Computed values

layered hexagonal (held flat) Al0.67Sc0.33N with B on 8.33% of the cation sites, clamped to the wurtzite phase's (0001) plane at +3% biaxial strain, one quasi-random Al28Sc16B4N48 cell
functional: DFT-PBEsol
remark: not checked against measurements
energy relative to the wurtzite film: 92.7 meV per formula unit

layered hexagonal (held flat) AlN with Gd on 8.33% of the cation sites, clamped to the wurtzite phase's (0001) plane at +1% biaxial strain, one quasi-random Al44Gd4N48 cell
functional: DFT-PBEsol
remark: not checked against measurements
energy relative to the wurtzite film: 314.1 meV per formula unit

GaN in the layered hexagonal phase, with the layers constrained to be flat, in-plane cell vectors of the wurtzite phase's (0001) plane scaled by -1% biaxial strain
functional: DFT (r2SCAN)
remark: not checked against measurements
energy relative to the wurtzite film: 628.0 meV per formula unit

layered hexagonal (held flat) AlN with Lu on 16.7% of the cation sites, clamped to the wurtzite phase's (0001) plane at -2% biaxial strain, one quasi-random Al40Lu8N48 cell
functional: DFT (LDA)
remark: not checked against measurements
energy relative to the wurtzite film: 507.0 meV per formula unit